First-principles data

formula	space group	case	functional	remark	Hall carrier concentration nH at 295 K (from the magnitude of the mean RH) [×10²² cm⁻³]
Co2PdTa4Se12	C2/m	r2SCAN structure, axes b < a < c	HSE06 + Boltzmann transport with a constant mean free path	the same calculation in r2SCAN missed its lab check; without dispersion, so weakly bound layers or chains may lie too far apart; its Fermi surface is small, so slight doping could change this greatly; this method found a gap on its coarse mesh, which may be false; may not be converged; so anisotropic that a polycrystal's value can lie far from the mean; numerically unsure, as it hardly conducts in one direction	0.116